First-principles data

TiTa3Nb2C3 (P3m1) by MS2 => density of states within about 0.2 eV of the Fermi energy 0.484 states/eV per atom
Ga2S2Te (R3m) by rev-vdW-DF2 => density of states within about 0.2 eV of the Fermi energy 0.291 states/eV per atom
Ti2NbB2 (P4/mbm) by PBEsol => density of states within about 0.2 eV of the Fermi energy 0.790 states/eV per atom, G_H 125.7 GPa, Hill Young's modulus E_H 312.8 GPa, C11 414.0 GPa, C12 105.9 GPa, C13 120.1 GPa
Ti₃Pd₅ (P4/mmm, tetragonal), biaxially strained by -0.8% in the (110) plane by HSE12s (remark: doubtful: the k-mesh, or the interpolation on it, may be too coarse) => density of states within about 0.2 eV of the Fermi energy 0.424 states/eV per atom
CaMg2Ag4 (I4/mmm) by LDA (remark: doubtful) => density of states within about 0.2 eV of the Fermi energy 0.335 states/eV per atom
CdSe (Fm-3m) by r2SCAN => density of states within about 0.2 eV of the Fermi energy 0.174 states/eV per atom, ⟨v_F⟩ 3.139 10⁵ m/s
FeAlGe (P4/nmm, tetragonal), shear strain of +4.5% between the [110] and [001] directions by PBEsol => density of states within about 0.2 eV of the Fermi energy 0.635 states/eV per atom, strain energy E_s 5.363 meV atom⁻¹, shear stress 2.758 GPa
Ti₂Ir₃Ga (P4/mmm, tetragonal) by r2SCAN+SOC => density of states within about 0.2 eV of the Fermi energy 0.941 states/eV per atom
CuSnAsTe (R3m) by r2SCAN+SOC => density of states within about 0.2 eV of the Fermi energy 0.182 states/eV per atom, ⟨v_F⟩ 4.136 10⁵ m/s
tungsten diphosphide (Cmc2₁, orthorhombic), biaxially strained by -1% in the (001) plane by MS-B86bl => density of states within about 0.2 eV of the Fermi energy 0.167 states/eV per atom, strain energy E_s 3.985 meV atom⁻¹, mean in-plane normal stress in the tension-positive convention -4.354 GPa
D022 niobium trialuminide (I4/mmm, tetragonal), biaxially strained by -1.6% in the (110) plane by LDA => density of states within about 0.2 eV of the Fermi energy 0.159 states/eV per atom, ⟨v_F⟩ 2.881 10⁵ m/s
ScZrP₂ (I4₁/amd, tetragonal) by PBEsol => density of states within about 0.2 eV of the Fermi energy 0.339 states/eV per atom, G_H 78.43 GPa, Hill Young's modulus E_H 195.0 GPa, C11 314.1 GPa, C12 34.38 GPa, C13 35.52 GPa